DFT results

An O atom (neighbours Ga at 1.84 Å (which has 4 O), In at 2.16 Å (3 O), In at 2.19 Å (6 O); 2.89 Å from the defect) at an O vacancy (charge +1; the missing O was bonded to 2 In and 1 Zn; nearest metals In at 2.1 Å, Zn at 2.5 Å, In at 2.5 Å, Ga at 3.1 Å and Ga at 3.6 Å) in amorphous InGaZnO4 of low density (4.75 g/cm³) was studied in LAK on r2SCAN geometries (remark: not checked against measurements; a learned potential made the glass; this form is never the stable one in HSE06), where its one-third of the trace of the ¹⁷O hyperfine tensor equals -104 MHz, its ¹⁷O hyperfine tensor eigenvalue closest to zero equals -94.0 MHz, its ¹⁷O hyperfine coupling A$_{yy}$ (intermediate-magnitude principal value) equals -94.0 MHz and its largest-magnitude principal value of the ¹⁷O hyperfine tensor equals -124 MHz.